Computed values

Pnma SrIn2O4(001) on I4/mcm BaTe2(112) by r2SCAN+rVV10 with HSE06 band edges -> ΔE$_v$ (film relative to the substrate) -2.89 eV, ΔE$_c$ (film relative to the substrate) -0.48 eV
C replacing Ge or Si at the interface between Si$_{0.5}$Ge$_{0.5}$ and the Si(111) substrate, impurity sheet density 1.95×10¹⁴ cm⁻² by r²SCAN (remark: the alloy is an ordered stand-in) -> solute segregation energy ΔE$_{seg}$ referenced to a bulk-like site in Si -0.08 eV, impurity segregation energy (interface minus bulk Si$_{0.5}$Ge$_{0.5}$) -0.13 eV, partitioning energy (bulk Si$_{0.5}$Ge$_{0.5}$ minus bulk Si) 0.05 eV, shift in band alignment of Si$_{0.5}$Ge$_{0.5}$ with respect to silicon -0.08 eV